Computed values

crystal, case, method, remark, result
transition-state structure for vapor-phase formation of Si(OCH₃)₂(OC₆H₅)(CH₂CH₂CH₃) and CH₃OH from Si(OCH₃)₃(CH₂CH₂CH₃) and C₆H₅OH, "singlet path; second reactant: a molecular model of a phenolic hydroxyl; surface modeled: an oxidised carbon mask, or a resist", ωB97X-D3(BJ), -, imaginary-mode wavenumber (magnitude) 276 cm⁻¹; sum of Hirshfeld charges on the atoms of the first reactant 0.09 e
the transition state of the gas-phase ligand exchange RhCl(PF3)2 + SiH2Cl2 → RhH(PF3)2 + SiHCl3, "singlet path, step 1 of 2", ωB97X-D3(BJ), -, imaginary-mode wavenumber (magnitude) 41 cm⁻¹; Rh–Si distance for the extra bond between the two reactants 2.81 angstrom; Rh-Si Mayer bond order (extra bond between the reactants) 0.26; sum of Hirshfeld charges on the atoms of the first reactant -0.04 e
transition state of the gas-phase protolysis Pt(MeCp)(CH3)3 + N2H4 → Pt(NH2NH)(CH3)3 + MeCpH, singlet path; MeCpH: 1-methylcyclopentadiene, ωB97X-D3(BJ), -, imaginary-mode wavenumber (magnitude) 326 cm⁻¹; C–N distance for the extra bond between the two reactants 4.17 angstrom; C-N Mayer bond order (extra bond between the reactants) 0.14; sum of Hirshfeld charges on the atoms of the first reactant 0.16 e
gas-phase MoO₂F₂ + CH₃ → MoO₂F + CH₃F abstraction transition state, reaction path with 2S+1 = 2, ωB97X-D3(BJ), -, imaginary-mode wavenumber (magnitude) 1000 cm⁻¹; Mo–C distance for the extra bond between the two reactants 3.45 angstrom; Mo-C Mayer bond order (extra bond between the reactants) 0.29; sum of Hirshfeld charges on the atoms of the first reactant -0.22 e; Nα − Nβ on the first reactant fragment 0.54
the transition state of the gas-phase ligand exchange GeCl4 + Si2H6 → GeHCl3 + SiH3SiH2Cl, singlet path, ωB97X-D3(BJ), -, imaginary-mode wavenumber (magnitude) 288 cm⁻¹; Ge–Si distance for the extra bond between the two reactants 3.05 angstrom; Ge-Si Mayer bond order (extra bond between the reactants) 0.17; sum of Hirshfeld charges on the atoms of the first reactant -0.12 e
gas-phase transition state en route from MoOCl₃ and BH₃ to the addition product MoH(BH₂O)Cl₃, "doublet path, step 2 of 2", ωB97X-D3(BJ), -, imaginary-mode wavenumber (magnitude) 321 cm⁻¹; sum of Hirshfeld charges on the atoms of the first reactant -0.06 e; Nα − Nβ on the first reactant fragment 1.00
transition state of the gas-phase reaction HfCp2Cl2 + Si(NH2)4 → Hf(NHSi(NH2)3)CpCl2 + CpH, singlet path; second reactant: a molecular model of an amino group; surface modeled: silicon nitride, ωB97X-D3(BJ), "another of the model's groups binds in the highest saddle, which may lie too low", imaginary-mode wavenumber (magnitude) 1399 cm⁻¹; Hf–N distance for the extra bond between the two reactants 2.38 angstrom; Hf-N Mayer bond order (extra bond between the reactants) 0.46; sum of Hirshfeld charges on the atoms of the first reactant -0.14 e
transition state of the gas-phase ligand exchange Rh(C2H4)2Cp + AlCl3 → Rh(C2H4)2Cl + AlCpCl2, "singlet PES, step 1/2", ωB97X-D3(BJ), -, imaginary-mode wavenumber (magnitude) 42 cm⁻¹; sum of Hirshfeld charges on the atoms of the first reactant 0.33 e
the transition state of the gas-phase reaction HCl + cyclo[CH2SiH2CH2SiH2] → CH3SiH2CH2SiH2Cl, singlet path; second reactant: a molecular model of a carbosilane ring of two Si; surface modeled: a low-k organosilicate, ωB97X-D3(BJ), -, imaginary-mode wavenumber (magnitude) 351 cm⁻¹; H–Si distance for the extra bond between the two reactants 1.85 angstrom; H-Si Mayer bond order (extra bond between the reactants) 0.17; sum of Hirshfeld charges on the atoms of the first reactant -0.30 e
the transition state of the gas-phase abstraction Ru(PhEt)(chd) + CH3 → Ru(cyclo[CH2CHCHCHCHCH])(PhEt) + CH4, "doublet path; PhEt: ethylbenzene, chd: 1,3-cyclohexadiene", ωB97X-D3(BJ), -, imaginary-mode wavenumber (magnitude) 1553 cm⁻¹; sum of Hirshfeld charges on the atoms of the first reactant 0.05 e; Nα − Nβ on the first reactant fragment 0.46
transition state of the gas-phase ligand metathesis of SiCl₄ with Si₂H₆ yielding SiHCl₃ and SiH₃SiH₂Cl, reaction path with 2S+1 = 1, ωB97X-D3(BJ), -, imaginary-mode wavenumber (magnitude) 256 cm⁻¹; Si-Si bond length for the extra bond linking the two reactants 2.98 angstrom; additional inter-reactant Si–Si bond order (Mayer) 0.14; sum of Hirshfeld charges on the atoms of the first reactant -0.02 e
transition state of the gas-phase ligand metathesis of ScCl₃ with SiH₂I₂ yielding ScCl₂I and SiH₂ClI, reaction path with 2S+1 = 1, ωB97X-D3(BJ), -, imaginary-mode wavenumber (magnitude) 139 cm⁻¹; sum of Hirshfeld charges on the atoms of the first reactant -0.10 e
transition state of the gas-phase oxidative addition WCp2 + CH4 → WH(CH3)Cp2, triplet channel, ωB97X-D3(BJ), -, imaginary-mode wavenumber (magnitude) 858 cm⁻¹; sum of Hirshfeld charges on the atoms of the first reactant 0.01 e; Nα − Nβ on the first reactant fragment 1.87
the transition state of the gas-phase ligand exchange TiF4 + SiH2Cl2 → TiClF3 + SiH2ClF, singlet path, ωB97X-D3(BJ), -, imaginary-mode wavenumber (magnitude) 169 cm⁻¹; sum of Hirshfeld charges on the atoms of the first reactant -0.05 e
TS of Si(CH₃)₃(OCH₃) + Si(NH₂)₄ → Si(CH₃)₃(NHSi(NH₂)₃) + CH₃OH (gas phase), singlet path; second reactant: a molecular model of an amino group; surface modeled: silicon nitride, ωB97X-D3(BJ), -, imaginary-mode wavenumber (magnitude) 240 cm⁻¹; sum of Hirshfeld charges on the atoms of the first reactant -0.24 e
HfI₄ + cyclo-(OSiH₂OSiH₂) → Hf(OSiH₂OSiH₂I)I₃ transition state (gas phase), singlet path; second reactant: a molecular model of a siloxane ring of two Si; surface modeled: silica, ωB97X-D3(BJ), -, imaginary-mode wavenumber (magnitude) 128 cm⁻¹; sum of Hirshfeld charges on the atoms of the first reactant 0.09 e
transition state of the gas-phase ligand exchange MoCl4 + SiH3N(CH3)2 → Mo(N(CH3)2)Cl3 + SiH3Cl, triplet channel, ωB97X-D3(BJ), -, imaginary-mode wavenumber (magnitude) 92 cm⁻¹; sum of Hirshfeld charges on the atoms of the first reactant -0.06 e; Nα − Nβ on the first reactant fragment 1.95
gas-phase transition state en route from WO₂Cl₂ and H₂O to the addition product WO(OH)₂Cl₂, reaction path with 2S+1 = 1, ωB97X-D3(BJ), -, imaginary-mode wavenumber (magnitude) 1544 cm⁻¹; sum of Hirshfeld charges on the atoms of the first reactant -0.06 e
the transition state of the gas-phase reaction MoO2Br2 + Si(OOH)(OSiH3)3 → MoO2(OOSi(OSiH3)3)Br + HBr, singlet path; second reactant: a molecular model of a hydroperoxide; surface modeled: silica, ωB97X-D3(BJ), "another of the model's groups binds in the highest saddle, which may lie too low", imaginary-mode wavenumber (magnitude) 734 cm⁻¹; Mo–O distance for the extra bond between the two reactants 2.26 angstrom; Mo-O Mayer bond order (extra bond between the reactants) 0.20; sum of Hirshfeld charges on the atoms of the first reactant -0.04 e
transition state of the gas-phase ligand metathesis of TiF₄ with Al(CH₃)₃ yielding Ti(CH₃)F₃ and Al(CH₃)₂F, "singlet PES, step 2/2", ωB97X-D3(BJ), -, imaginary-mode wavenumber (magnitude) 61 cm⁻¹; sum of Hirshfeld charges on the atoms of the first reactant -0.27 e
Rh(CH₂CHCH₂)(CO)₂ + HCOOH → Rh(HCOO)(CO)₂ + CH₃CHCH₂ protolysis transition state in the gas phase, reaction path with 2S+1 = 1, ωB97X-D3(BJ), -, imaginary-mode wavenumber (magnitude) 1458 cm⁻¹; sum of Hirshfeld charges on the atoms of the first reactant 0.09 e
transition state of the gas-phase protolysis WH2Cp2 + CH3OH → WH(CH3O)Cp2 + H2, reaction path with 2S+1 = 1, ωB97X-D3(BJ), -, imaginary-mode wavenumber (magnitude) 1375 cm⁻¹; W–H distance for the extra bond between the two reactants 2.41 angstrom; W-H Mayer bond order (extra bond between the reactants) 0.12; sum of Hirshfeld charges on the atoms of the first reactant 0.25 e
transition state of the gas-phase reaction MoCp2 + HOSiH2OSiH2OH → MoH(OSiH2OSiH2OH)Cp2, triplet path; second reactant: a molecular model of a pair of neighbouring silanols; surface modeled: silica, ωB97X-D3(BJ), -, imaginary-mode wavenumber (magnitude) 692 cm⁻¹; sum of Hirshfeld charges on the atoms of the first reactant 0.61 e; Nα − Nβ on the first reactant fragment 1.89
transition state of the gas-phase abstraction Ru(CH2CHCHCH2)(PhEt) + CH3 → Ru(cyclo[C(CH2CH2)CHCHCHCHCH])(CH2CHCHCH2) + CH4, doublet path; PhEt: ethylbenzene, ωB97X-D3(BJ), -, imaginary-mode wavenumber (magnitude) 1869 cm⁻¹; sum of Hirshfeld charges on the atoms of the first reactant 0.02 e; Nα − Nβ on the first reactant fragment 0.51